1. alpha-cristobalite SiO2 (101) surface carrying 4.9 × 10¹⁴ single silanols/cm², band of the Si-C stretch of CH3 bonded to Si (mixed with the skeletal bend at Si bonded to C, two N and O; one mode per cell) at the reacting site after the step O-H* + SiMe2(NMe2)2 → O-SiMe(NMe2)2* + CH4, 1.6 nm² cell: rev-vdW-DF2 (remark: such values missed their lab check in r2SCAN+rVV10; the product may have lower forms) harmonic frequency 748 1/cm